Calculated properties

Compound; System; Theory; Remark; Result
bilayer of ZrSSe (Se-Zr-S from the bottom) on ZrSSe (S-Zr-Se from the bottom) midway between AbC AbC and AbC BcA stacking; anion positions in capital letters, lowest atomic plane first; HSE06-D3(BJ) on r2SCAN+rVV10 geometries; "not checked against measurements; sensitive to the layer spacing, which this method didn't relax"; energy relative to AbC AbC stacking 45.38 meV per unit cell
a parallel bilayer of GeI2 with its upper layer shifted 5/12 of the cell's long diagonal from AbC CaB stacking; sites lettered from the bottom, anions in capitals, AbC AbC is at 1/3; r2SCAN+rVV10; not checked against measurements; "energy relative to AbC AbC stacking 9.15 meV per unit cell; interlayer spacing between the facing atomic planes 3.502 Å"
a bilayer of HfSSe (S-Hf-Se from the bottom) on HfSe2 midway between AbC AbC and AbC BcA stacking; sites lettered from the bottom, anions in capitals, strained to a common lattice; rev-vdW-DF2; "not checked against measurements; sensitive to the choice of valence shells"; "energy relative to AbC AbC stacking 27.99 meV per unit cell; interlayer spacing between the facing atomic planes 3.151 Å"
a bilayer of BiTeBr (Te-Bi-Br from the bottom) in AbC BcA stacking; sites lettered from the bottom, anions in capitals; optB86b-vdW; "not checked against measurements; sensitive to the choice of valence shells"; "energy relative to AbC AbC stacking 9.33 meV per unit cell; interlayer spacing between the facing atomic planes 3.130 Å"
SnSSe (Se-Sn-S from the bottom) on PtSe2 bilayer in AbC BcA stacking; site order bottom to top, uppercase = anion, coherently strained layers; LDA; not checked against measurements; "energy relative to AbC AbC stacking -4.88 meV per unit cell; interlayer spacing between the facing atomic planes 2.739 Å; electrostatic potential step (vacuum above minus below) -259.5 mV; interlayer shear mode of rigid layers 20.4 cm-1; interlayer breathing mode of rigid layers 34.4 cm-1"
HfSSe (S-Hf-Se from the bottom) on HfS2 bilayer in AbC BcA stacking; site order bottom to top, uppercase = anion, coherently strained layers; LDA; not checked against measurements; "energy relative to AbC AbC stacking 35.91 meV per unit cell; interlayer spacing between the facing atomic planes 2.990 Å; electrostatic potential step (vacuum above minus below) -32.5 mV; interlayer shear mode of rigid layers 7.5 cm-1; interlayer breathing mode of rigid layers 29.3 cm-1"
parallel bilayer of CdI2-type ZnI2 midway between AbC AbC and AbC BcA stacking; anion positions in capital letters, lowest atomic plane first; r2SCAN+rVV10; not checked against measurements; "energy relative to AbC AbC stacking 14.69 meV per unit cell; interlayer spacing between the facing atomic planes 3.700 Å"